DFT results

HSE06 run on BeS (P6_3mc, hexagonal) finished: computed bandgap = 4.20 eV [experiment: BeS (F-43m): band gap 5.5 eV]
HSE06 run on TaInCaO5 (C2/c, monoclinic) finished: computed bandgap = 4.31 eV
HSE06 run on PbAg7F12 (Cm, monoclinic) finished: computed bandgap = 0.00 eV
HSE06 run on (H3O)C2O2Cl3·5H2O (P-1) finished: computed bandgap = 6.31 eV